First-principles data

We ran r²SCAN on YbPt(CO3)2 (space group P-1) and found that its mean atoms-in-molecules (AIM) basin volume for Yb is 14.1 Å³, its mean atoms-in-molecules (AIM) basin volume for Pt is 23.1 Å³, its mean atoms-in-molecules (AIM) basin volume for C is 3.1 Å³ and its mean atoms-in-molecules (AIM) basin volume for O is 13.4 Å³. When tetragonal LiAc₂CoO₆ (space group I4/mmm, #139) is calculated with r²SCAN+U, the mean atoms-in-molecules (AIM) basin volume for Li is 2.7 Å³, the mean atoms-in-molecules (AIM) basin volume for Co is 6.1 Å³, the mean atoms-in-molecules (AIM) basin volume for Ac is 19.4 Å³ and the mean atoms-in-molecules (AIM) basin volume for O is 11.7 Å³. We ran r²SCAN on monoclinic Mn₂AgAu₈ (space group C2/m, #12) and found that its mean atoms-in-molecules (AIM) basin volume for Mn is 11.1 Å³, its mean atoms-in-molecules (AIM) basin volume for Ag is 15.4 Å³ and its mean atoms-in-molecules (AIM) basin volume for Au is 18.8 Å³. We ran r²SCAN on orthorhombic La₃Ru₂Sn₇ (space group Cmmm, #65) and found that its mean atoms-in-molecules (AIM) basin volume for La is 24.1 Å³, its mean atoms-in-molecules (AIM) basin volume for Ru is 22.9 Å³ and its mean atoms-in-molecules (AIM) basin volume for Sn is 27.6 Å³. When tetragonal ZrTiZnAl (space group P4mm, #99) is calculated with r²SCAN, the mean atoms-in-molecules (AIM) basin volume for Zr is 16.7 Å³, the mean atoms-in-molecules (AIM) basin volume for Ti is 13.0 Å³, the mean atoms-in-molecules (AIM) basin volume for Zn is 19.3 Å³ and the mean atoms-in-molecules (AIM) basin volume for Al is 20.2 Å³. We ran r²SCAN on cubic GdPt₃ (space group Pm3̄m, #221) and found that its mean atoms-in-molecules (AIM) basin volume for Gd is 13.8 Å³ and its mean atoms-in-molecules (AIM) basin volume for Pt is 18.7 Å³. We ran r²SCAN+U on orthorhombic Cs₂CuAuF₈ (space group Immm, #71) and found that its mean atoms-in-molecules (AIM) basin volume for Cs is 32.9 Å³, its mean atoms-in-molecules (AIM) basin volume for Cu is 9.4 Å³, its mean atoms-in-molecules (AIM) basin volume for Au is 20.3 Å³ and its mean atoms-in-molecules (AIM) basin volume for F is 14.7 Å³. We ran r²SCAN on LiBa2Si3 (space group Fddd) and found that its mean atoms-in-molecules (AIM) basin volume for Li is 4.2 Å³, its mean atoms-in-molecules (AIM) basin volume for Ba is 29.7 Å³ and its mean atoms-in-molecules (AIM) basin volume for Si is 32.9 Å³. We ran r²SCAN on monoclinic Y₃Pd₄In₇ (space group C2/m, #12) and found that its mean atoms-in-molecules (AIM) basin volume for Y is 17.2 Å³, its mean atoms-in-molecules (AIM) basin volume for Pd is 24.2 Å³ and its mean atoms-in-molecules (AIM) basin volume for In is 22.5 Å³. When orthorhombic Dy₂Rh₃Ge₅ (space group Ibam, #72) is calculated with r²SCAN, the mean atoms-in-molecules (AIM) basin volume for Dy is 16.6 Å³, the mean atoms-in-molecules (AIM) basin volume for Rh is 19.3 Å³ and the mean atoms-in-molecules (AIM) basin volume for Ge is 17.1 Å³. We ran r²SCAN on monoclinic Ni₄Au₂Ge₇ (space group C2/m, #12) and found that its mean atoms-in-molecules (AIM) basin volume for Ni is 12.1 Å³, its mean atoms-in-molecules (AIM) basin volume for Au is 21.7 Å³ and its mean atoms-in-molecules (AIM) basin volume for Ge is 15.9 Å³. When tetragonal CaCu₂Sb₂ (space group P4/nmm, #129) is calculated with r²SCAN, the mean atoms-in-molecules (AIM) basin volume for Ca is 15.1 Å³, the mean atoms-in-molecules (AIM) basin volume for Cu is 16.7 Å³ and the mean atoms-in-molecules (AIM) basin volume for Sb is 29.6 Å³.